Crystal	Symmetry	Theory	Energy of formation [eV/atom]	expt.
BaMg₂	Fd-3m, cubic	r2SCAN	-0.1	BaMg2 (Laves phase, P63/mmc): formation enthalpy -6.4 kJ/mol, or -0.022 eV/atom
Bi₂Th₅S₁₃	P-3m1, trigonal	r2SCAN+rVV10	-1.7	-
Ce₂RhIn₈	P4/mmm, tetragonal	r2SCAN	-0.6	-
LiPdH3	Pm-3m	r2SCAN	-0.3	-
WMo₂Se₆	Cmcm, orthorhombic	r2SCAN+D4	-0.7	-
Ni3VTe4	P-43m	r2SCAN	-0.3	-
ScTa₄C₃F	P-3m1, trigonal	r2SCAN+rVV10	-1.3	-
AgScSe2	R3m	PBE	-1.1	-
K₂ThCl₆	P-3, trigonal	r2SCAN+rVV10	-2.5	-
CsAgSe	Cmcm, orthorhombic	PBE	-0.7	-
TlCuFe₂S₄	Fmm2, orthorhombic	HSE06+D3	-0.5	-
NOBr	Pnma	HSE06+D3	0.2	-